{"formula": "the gas-phase ion-pair formation e⁻ + RhF2(NH2) → RhF(NH2)⁺ + F⁻ + e⁻", "xc": "CCSD(T)//ωB97X-D3(BJ)", "remark": "not checked against measurements; a ground state's spin is unsure", "thermodynamic threshold energy at 0 K [eV]": 9.26}
{"formula": "dissociative (e,2e) reaction of gas-phase POI2 leading to neutral POI and the I⁺ ion", "xc": "PBE0-D3(BJ)//ωB97X-D3(BJ)", "remark": "not checked against measurements", "thermodynamic threshold energy at 0 K [eV]": 11.23}
{"formula": "gas-phase ion-pair formation e⁻ + InH2(NMe3) → InH2⁻ + NMe3⁺ + e⁻", "xc": "ωB97M-V//ωB97X-D3(BJ)", "remark": "not checked against measurements", "thermodynamic threshold energy at 0 K [eV]": 7.13}
{"formula": "the gas-phase dissociative electron attachment e⁻ + SbOBr → SbO + Br⁻", "xc": "PBE0-D3(BJ)//ωB97X-D3(BJ)", "remark": "not checked against measurements", "thermodynamic threshold energy at 0 K [eV]": -0.34}
{"formula": "reaction RuI(CO)2(g) + e⁻ → Ru(CO)2⁺(g) + I⁻(g) + e⁻", "xc": "CCSD(T)//ωB97X-D3(BJ)", "remark": "not checked against measurements", "thermodynamic threshold energy at 0 K [eV]": 7.38}
{"formula": "the gas-phase ion-pair formation e⁻ + AlMeCl → AlCl⁺ + CH3⁻ + e⁻", "xc": "ωB97M-V//ωB97X-D3(BJ)", "remark": "not checked against measurements", "thermodynamic threshold energy at 0 K [eV]": 10.56}
{"formula": "gas-phase ion-pair formation e⁻ + Hf(NEt2)4 → Hf(NEt2)3⁺ (rearranged) + NEt2⁻ + e⁻", "xc": "PBE0-D3(BJ)//ωB97X-D3(BJ)", "remark": "not checked against measurements", "thermodynamic threshold energy at 0 K [eV]": 7.94}
{"formula": "the gas-phase dissociative electron attachment e⁻ + Mo(PH3) → Mo⁻ + PH3", "xc": "CCSD(T)//ωB97X-D3(BJ)", "remark": "not checked against measurements; a species has a lower, rearranged form", "thermodynamic threshold energy at 0 K [eV]": -0.56}